Crystal & Symmetry & Case & Method & Result \\
\hline
CaInAlS4 & Cmcm, no. 63 & - & PET-MAD-S 1.6 (machine-learned potential) & enthalpy of formation -1.44 eV per atom \\
MgTiCu2Ga2 & P-3m1, no. 164 & - & r²SCAN & crystal density 6.204 g/cm3; nearest-neighbor distance averaged over all atoms 2.556 Å; unit-cell parameter a 4.181 Å; cell length c 5.989 Å; mean distance d_avg of the 14 nearest atoms from the Ti site 2.790 Å \\
LN-type zinc metatitanate & - & -4.5% axial strain along [0001] at fixed cross-section & PET-OMAD-S+D3(BJ) (machine-learned potential) & E_strain 17.60 meV/atom; uniaxial normal stress (compression negative) -12.84 GPa \\
LaLu2Cu & P4mm, no. 99 & - & WC & atomic volume 25.0 Å^3/atom \\